DFT results

| Compound | System | Method | Remark | Shortest bond from adsorbate Cl to surface Hf [Å] | Shortest bond from adsorbate Mo to surface O [Å] | Shortest hydrogen bond (O-H···Cl, from the surface's H to the acceptor) [Å] | Largest change in Mo-Cl bond length on adsorption [Å] |
|---|---|---|---|---|---|---|---|
| MoCl5 on the hydroxylated (001) facet of monoclinic-phase HfO2 bearing 7.6 bridging OH nm⁻² | coverage 0.95 per nm², intact | r2SCAN+rVV10 | at best metastable, as a reacted form is lower in r2SCAN+rVV10 | 2.66 | 1.93 | 2.08 | 0.375 |